dielectric-dependent PBE0 predicts that amorphous Ga0.6Zr0.4O1.24N0.31/4H-SiC (remark: a learned potential made the glass) has a theoretical insulator gap of 4.38 eV. dielectric-dependent PBE0 gives amorphous Al0.9Si0.1O0.94N0.4/4H-SiC (remark: a learned potential made the glass) a theoretical insulator gap of 5.61 eV. dielectric-dependent PBE0 gives amorphous AlLaO3 on GaN (remark: a learned potential made the glass) a theoretical insulator gap of 6.15 eV. dielectric-dependent PBE0 predicts that amorphous MgTiO3/GaN (remark: a learned potential made the glass) has a theoretical insulator gap of 5.24 eV. dielectric-dependent PBE0 predicts that amorphous P2Ti2O9/GaN (remark: a learned potential made the glass) has a theoretical insulator gap of 6.04 eV. dielectric-dependent PBE0 predicts that amorphous Sr2Ta2O7/GaN (remark: a learned potential made the glass) has a theoretical insulator gap of 6.27 eV. dielectric-dependent PBE0 gives amorphous La0.6Si0.4O1.24N0.31/4H-SiC (remark: a learned potential made the glass) a theoretical insulator gap of 5.05 eV. dielectric-dependent PBE0 gives amorphous La0.8P0.2O1.7/GaN (remark: a learned potential made the glass) a theoretical insulator gap of 5.87 eV. dielectric-dependent PBE0 gives amorphous AlPO4/4H-SiC (remark: a learned potential made the glass) a theoretical insulator gap of 9.06 eV. dielectric-dependent PBE0 gives amorphous SrZrO3 on 4H-SiC (remark: a learned potential made the glass) a theoretical insulator gap of 5.60 eV. dielectric-dependent PBE0 predicts that amorphous Y0.6Al0.4O1.5/4H-SiC (remark: a learned potential made the glass) has a theoretical insulator gap of 6.21 eV. dielectric-dependent PBE0 gives amorphous PTaO5/GaN (remark: a learned potential made the glass) a theoretical insulator gap of 6.40 eV. dielectric-dependent PBE0 gives amorphous Ta0.6Nd0.4O2.1 on 4H-SiC (remark: a learned potential made the glass; 4f levels left out) a theoretical insulator gap of 5.82 eV. dielectric-dependent PBE0 predicts that amorphous La0.7Al0.3O1.5/4H-SiC (remark: a learned potential made the glass) has a theoretical insulator gap of 5.51 eV. dielectric-dependent PBE0 gives amorphous CaTiO3 on 4H-SiC (remark: a learned potential made the glass) a theoretical insulator gap of 5.73 eV. dielectric-dependent PBE0 gives amorphous Ba0.6Nd0.4O1.2 on 4H-SiC (remark: a learned potential made the glass; 4f levels left out) a theoretical insulator gap of 4.44 eV. dielectric-dependent PBE0 predicts that amorphous Ta0.6Ge0.4O2.3/4H-SiC (remark: a learned potential made the glass) has a theoretical insulator gap of 6.26 eV. dielectric-dependent PBE0 gives amorphous SrTiO3/4H-SiC (remark: a learned potential made the glass) a theoretical insulator gap of 5.75 eV.